DFT results

r²SCAN+rVV10 predicts that the reaction [C4H10O2Si]H* + HfCl4 → [C4H10O2Si]HfCl3* + HCl at a full inhibitor layer of butyltrihydroxysilane (bound by Si(nBu)(OH)3 + H* → SiC4H11O2* + H2O; 2.8 per nm²) on amorphous SiO<sub>2</sub> with 4.1×10¹⁴ OH/cm² (1.45 nm² supercell) (remark: one patch of a glass that a learned potential made; the slab has a lower form) has a reacting H-Cl distance at the transition state of 1.40 Å, a reacting Hf-O distance at the transition state of 2.04 Å, a reacting O-H distance at the transition state of 1.42 Å and a reacting Hf-Cl distance at the transition state of 2.86 Å.

r²SCAN predicts that Mn on Ir's site at the antiphase boundary on (110) in IrAl (Pm-3m) (with a shift of 1/2[1-11], after sliding sideways from the ideal structure) (remark: a structure wasn't relaxed in its final electronic state) has a Bader charge of Mn (on the site nearest the fault plane) of 0.12 e, a distance from Mn to its nearest atom (on the site nearest the fault plane) of 2.597 Å, a Bader charge of Mn (far from the fault) of -1.15 e, a distance from Mn to its nearest atom (far from the fault) of 2.513 Å and a relaxation volume (far from the fault) of -3.9 Å³.

r²SCAN+rVV10//rev-vdW-DF2 predicts that the reaction Al(CH3)3* + TiBr4* → Al(CH3)3Br* + TiBr3* on Al-terminated γ-TiAl(110) (remark: this method puts whole depositions too far uphill; the energy of spin polarization is rev-vdW-DF2's; the slab's lower magnetic state isn't used) has a reaction energy (each species adsorbed separately) of 0.74 eV.

PBEsol ΔSCF on r²SCAN+rVV10 geometries gives an F atom (bonded to C; one of 6 alike) of intact adsorbed octafluorocyclobutane on HfO<sub>2</sub>(-111) (monoclinic, clean surface) (adsorbate coverage of 0.76 per nm²) (remark: not checked against measurements) a core-level F 1s binding-energy shift (relative to F bonded to C in gaseous C4F8) of -0.34 eV.